a-In–Ga–Zn–O with cation ratio In:Ga:Zn = 2:3:1, In atom (bonded to 6 O at 2.07 to 2.27 Å), pristine structure from quench run 3 / HSE06 on r2SCAN geometries (remark: such values missed their lab check, which had only other elements; a learned potential made the glass) / ¹¹⁵In C_Q -82 MHz
amorphous In-Zn-O with In:Zn = 1:1, In atom (bonded to 6 O; 2.87 Å from the defect) at interstitial H (charge -1; as a hydroxyl; nearest metals In at 2.6 Å, Zn at 2.6 Å, In at 2.6 Å, In at 2.9 Å and Zn at 2.9 Å) / HSE06 on r2SCAN geometries (remark: such values missed their lab check, which had only other elements; a learned potential made the glass; metals trap two of the electrons, and in HSE06 such forms are almost never as stable as charge +1; includes a lasting rearrangement of the glass) / ¹¹⁵In C_Q -218 MHz
amorphous-phase InGaZnO<sub>4</sub>, In atom (bonded to 4 O and 1 H; to 5 O without the defect; 1.67 Å from the defect) at an O vacancy holding one H (charge -1; as H on metal; the missing O was bonded to 3 In and 1 Zn; nearest metals In at 1.7 Å, Zn at 1.7 Å, In at 2.1 Å, In at 2.5 Å and Ga at 3.6 Å) / LAK on r2SCAN geometries (remark: such values missed their lab check, which had only other elements; a learned potential made the glass; it may ionize in a larger cell; metals trap two of the electrons, and in HSE06 such forms are almost never as stable as charge +1) / ¹¹⁵In C_Q -184 MHz
amorphous In-Ga-O with In:Ga = 2:1, In atom (neighbours O at 2.07, 2.11, 2.15, 2.15 and 2.16 Å; nearest metal Ga at 3.03 Å; 2.21 Å from the defect) at an O vacancy (charge +2; the missing O was bonded to 4 In; nearest metals In at 2.2 Å, In at 2.4 Å, In at 2.6 Å, In at 2.7 Å and In at 3.5 Å) / r2SCAN (remark: such values missed their lab check, which had only other elements; a learned potential made the glass) / ¹¹⁵In C_Q 279 MHz / EFG tensor asymmetry 0.66
amorphous-phase In<sub>2</sub>O<sub>3</sub>, In atom (bonded to 6 O; 3.50 Å from the defect) at an O vacancy (charge 0; the missing O was bonded to 4 In; nearest metals In at 2.0 Å, In at 2.1 Å, In at 2.3 Å, In at 2.8 Å and In at 3.4 Å) / LAK on r2SCAN geometries (remark: such values missed their lab check, which had only other elements; a learned potential made the glass; the structure isn't a minimum in HSE06; it may ionize in a larger cell) / ¹¹⁵In C_Q 122 MHz
amorphous In-Ga-O with In:Ga = 1:1, In atom (bonded to 5 O; to 6 O without the defect; 2.41 Å from the defect) at an O vacancy holding one H (charge -1; as H on metal; the missing O was bonded to 3 In and 1 Ga; nearest metals Ga at 1.5 Å, In at 2.4 Å, In at 2.4 Å, In at 2.5 Å and Ga at 3.6 Å) / LAK on r2SCAN geometries (remark: such values missed their lab check, which had only other elements; a learned potential made the glass; it may ionize in a larger cell; metals trap two of the electrons, and in HSE06 such forms are almost never as stable as charge +1) / ¹¹⁵In C_Q 214 MHz
amorphous In-Ga-Zn oxide (In:Ga:Zn = 4:1:1), In atom (bonded to 5 O at 2.06 to 2.31 Å) (the higher in coupling of 2 such), defect-free, quenched sample 5 / r2SCAN (remark: such values missed their lab check, which had only other elements; a learned potential made the glass) / ¹¹⁵In C_Q 425 MHz / EFG tensor asymmetry 0.20
amorphous In-Zn-O with In:Zn = 2:1, In atom (bonded to 5 O; to 6 O without the defect; 2.41 Å from the defect) at an O vacancy holding one H (charge +1; as H on metal; the missing O was bonded to 3 In; nearest metals In at 2.0 Å, In at 2.3 Å, In at 2.4 Å, In at 3.1 Å and In at 3.2 Å) / HSE06 on r2SCAN geometries (remark: such values missed their lab check, which had only other elements; a learned potential made the glass; the structure isn't a minimum in HSE06) / ¹¹⁵In C_Q -331 MHz
amorphous In-Zn-O with In:Zn = 5:1, In atom (bonded to 6 O; 2.68 Å from the defect) at an O vacancy holding one H (charge -1; as H on metal; the missing O was bonded to 4 In; nearest metals In at 2.0 Å, In at 2.2 Å, In at 2.3 Å, In at 2.4 Å and Zn at 3.3 Å) / HSE06 on r2SCAN geometries (remark: such values missed their lab check, which had only other elements; a learned potential made the glass; it may ionize in a larger cell; metals trap two of the electrons, and in HSE06 such forms are almost never as stable as charge +1) / ¹¹⁵In C_Q -71 MHz
amorphous In-Ga-O with In:Ga = 1:2, In atom (bonded to 6 O; 3.77 Å from the defect) at an O vacancy (charge +2; the missing O was bonded to 1 In and 2 Ga; nearest metals Ga at 1.7 Å, Ga at 2.0 Å, In at 2.5 Å, Ga at 3.0 Å and Ga at 3.0 Å) / LAK on r2SCAN geometries (remark: such values missed their lab check, which had only other elements; a learned potential made the glass) / ¹¹⁵In C_Q -164 MHz
amorphous In-Ga-Zn oxide (In:Ga:Zn = 3:1:1), In atom (bonded to 5 O and 1 H; to 5 O without the defect; 1.98 Å from the defect) at interstitial H (charge -1; as H on metal; nearest metals Zn at 1.6 Å, In at 2.0 Å, In at 2.7 Å, Ga at 3.1 Å and In at 3.4 Å) / LAK on r2SCAN geometries (remark: such values missed their lab check, which had only other elements; a learned potential made the glass; usually not the lowest form at this charge) / ¹¹⁵In C_Q -178 MHz
amorphous In-Ga-Zn oxide (In:Ga:Zn = 2:1:1), In atom (with a share of the trapped electrons; neighbours O at 2.09, 2.10, 2.21, 2.32 and 2.49 Å; nearest metal In at 2.89 Å; 4.07 Å from the defect) at interstitial H (charge -1; as a hydroxyl; nearest metals Zn at 2.6 Å, In at 2.7 Å, In at 3.0 Å, In at 3.1 Å and In at 3.1 Å) / r2SCAN (remark: such values missed their lab check, which had only other elements; a learned potential made the glass; metals trap two of the electrons, and in HSE06 such forms are almost never as stable as charge +1; includes a lasting rearrangement of the glass) / ¹¹⁵In C_Q 261 MHz / EFG tensor asymmetry 0.68
amorphous In-Ga-O with In:Ga = 3:1, In atom (bonded to 5 O at 2.08 to 2.19 Å), pristine structure from quench run 5 / r2SCAN (remark: such values missed their lab check, which had only other elements; a learned potential made the glass) / ¹¹⁵In C_Q 214 MHz / EFG tensor asymmetry 0.60
a-In–Ga–Zn–O with cation ratio In:Ga:Zn = 1:4:1, In atom (bonded to 6 O; to 5 O without the defect; 3.17 Å from the defect) at an O vacancy holding one H (charge -1; as H on metal; the missing O was bonded to 1 In and 2 Ga; nearest metals In at 1.7 Å, Ga at 1.9 Å, Ga at 1.9 Å, Ga at 3.2 Å and Ga at 3.6 Å) / r2SCAN (remark: such values missed their lab check, which had only other elements; a learned potential made the glass; metals trap two of the electrons, and in HSE06 such forms are almost never as stable as charge +1) / ¹¹⁵In C_Q -116 MHz / EFG tensor asymmetry 0.69
amorphous In-Ga-Zn oxide (In:Ga:Zn = 3:2:1), In atom (bonded to 5 O; 3.80 Å from the defect) at an O vacancy holding one H (charge +1; as H on metal; the missing O was bonded to 1 In, 1 Ga and 2 Zn; nearest metals Ga at 1.9 Å, Zn at 2.3 Å, In at 2.5 Å, Zn at 2.6 Å and Ga at 3.2 Å) / r2SCAN (remark: such values missed their lab check, which had only other elements; a learned potential made the glass; includes a lasting rearrangement of the glass) / ¹¹⁵In C_Q 170 MHz / EFG tensor asymmetry 0.77
a-In–Ga–Zn–O with cation ratio In:Ga:Zn = 3:1:2, In atom (with a share of the trapped electrons; neighbours O at 2.16, 2.21, 2.25 and 2.43 Å; nearest metal Ga at 2.73 Å; 2.66 Å from the defect) at interstitial H (charge -1; as a hydroxyl; nearest metals Ga at 2.6 Å, In at 2.7 Å, In at 2.7 Å, Zn at 2.8 Å and Zn at 2.8 Å) / LAK on r2SCAN geometries (remark: such values missed their lab check, which had only other elements; a learned potential made the glass; metals trap two of the electrons, and in HSE06 such forms are almost never as stable as charge +1; includes a lasting rearrangement of the glass) / ¹¹⁵In C_Q -232 MHz / EFG tensor asymmetry 0.55